clean copper (111) surface, RuO4 adsorbed on a full inhibitor layer of butylphosphonic acid (bound by BuPO3H2 → PC4H10O3* + ½ H2; 5.4 per nm²), A = 1.48 nm² per cell / r2SCAN+rVV10 (remark: the adsorbed precursor is ionized, so this holds only at about one per cell) / smallest separation between an Ru atom of the molecule and an H atom of an inhibitor 2.94 Å / vertical distance of the precursor's Ru above the undisturbed layer's highest heavy atom 0.8 Å / q_Bader of the adsorbed molecule -0.46 e